r2SCAN meta-GGA predicts that TlFeVSe3 in P2_1/m, #11 has a normalized first moment of the occupied V 3d projected density of states about the VBM of -1.61 eV, a selenium 4p occupation number per atom of 4.6 and a normalized first moment of the occupied Se 4p projected density of states about the VBM of -3.15 eV.
r2SCAN+rVV10 predicts that C13H14O3 in P-1, #2 has a nearest-neighbour C–H distance of 1.08 Å, a nearest-neighbour C–O distance of 1.21 Å and a closest C–C contact distance of 1.34 Å.
r2SCAN meta-GGA predicts that Li8Nd7Ge10 in Cmmm has a ⟨V_Bader⟩(Li) of 3.5 Å³, a ⟨V_Bader⟩(Nd) of 22.1 Å³ and a ⟨V_Bader⟩(Ge) of 32.8 Å³.
r2SCAN+U gives Ca2TaWO6 in R3, #146 an electron DOS mass m_de of 1.5 m_e, a CB effective density of states at room temperature of 4.8e+19 cm⁻³, a splitting between the lowest CB and the next like-spin CB of 0.11 eV, an effective mass (holes) of 3.2 m_e, a valence band DOS mass of 10 m_e and a valence band effective density of states N_v at room temperature of 8.2e+20 cm⁻³.
r2SCAN+U gives SrZnCr(PO4)2 in P-1, #2 an elastic modulus c24 of -18.5 GPa, an elastic modulus c25 of 12.2 GPa, an elastic modulus c26 of 11.8 GPa, an elastic modulus c34 of -3.7 GPa, an elastic modulus c35 of 13.3 GPa and an elastic modulus c36 of 5.4 GPa.
r2SCAN+rVV10 gives ordered SrSe0.75S0.25 in R-3m, #166 a mean net atomic charge of Sr from Bader analysis of 1.51 e, a mean net atomic charge of Se from Bader analysis of -1.50 e and a mean net atomic charge of S from Bader analysis of -1.53 e.
r2SCAN meta-GGA gives ordered Hf0.2Ti0.8Mn in P4/mmm, #123 an average volume per atom of 15 Å3/atom.
r2SCAN meta-GGA gives RaTe2O6 in Cmcm an electron effective mass m* of 1.10 m_e.
r2SCAN meta-GGA predicts that BaPdNpS3 in P2_1/m, #11 has a total magnetic moment per atom of 0.0 μB/atom.
r2SCAN meta-GGA gives MgTaCoRu in F-43m an elastic modulus c11 of 309 GPa, an elastic modulus c12 of 112 GPa and an elastic modulus c44 of 105 GPa.
r2SCAN meta-GGA predicts that Mg3RhPd in Cmcm, #63 has an elastic modulus c11 of 171 GPa, an elastic modulus c12 of 57.1 GPa, an elastic modulus c13 of 49.1 GPa, an elastic modulus c22 of 87.0 GPa, an elastic modulus c23 of 57.1 GPa and an elastic modulus c33 of 171 GPa.
r2SCAN+rVV10 predicts that C18H10Cl6N4 in C2/c has an average volume per atom of 12 Å3/atom.
r2SCAN meta-GGA gives La2Rh5InSi2 in P4/mbm a V_zz(La) of 20.7 ×10²¹ V/m², an EFG asymmetry parameter η at the La site of 0.29, a magnitude of C_Q(La) of 103 MHz, a highest ν_NQR(La) of 21.9 MHz, a V_zz(In) of 7.38 ×10²¹ V/m² and an EFG asymmetry parameter η at the In site of 0.00.
r2SCAN meta-GGA predicts that VMn2Fe5 in I4/mmm has a volume-specific absorption cross-section σ_abs/V of a small sphere in H₂O (400–700 nm) of 12 μm²/μm³ and a volume-specific absorption cross-section σ_abs/V of a small sphere in H₂O (700–1350 nm) of 4.3 μm²/μm³.
r2SCAN meta-GGA predicts that Sc3RhAl3Sn2 in P-62m, #189 has a scandium 3d occupation number per atom of 1.9, a Sc 3d-band center vs. E_F (occupied states) of -2.13 eV, a rhodium 4d occupation number per atom of 8.4, a Rh 4d-band center vs. E_F (occupied states) of -3.20 eV, an aluminum 3p occupation number per atom of 2.3 and an Al 3p-band center vs. E_F (occupied states) of -3.73 eV.
r2SCAN meta-GGA gives Cr2CoIr in Pmm2, #25 a nearest-neighbour Cr–Co distance of 2.58 Å and a nearest-neighbour Cr–Ir distance of 2.60 Å.